When the reaction Cu(P(CH3)3)(acac)* → Cu(P(CH3)3)* + acac* on Al-terminated θ-CuAl2(001) precovered with 1.6 acac per nm² (1.83 nm² cell, acac: acetylacetonate) is calculated with RPBE//rev-vdW-DF2 (remark: the surface itself rearranges; an adsorbed state may be short-lived; it may split as it lands; the layer rearranges into a higher form than its reference, and a lower one may exist; only an estimate, as no saddle converged), the ETS − EIS, with the adsorbed reactant as initial state is 0.35 eV.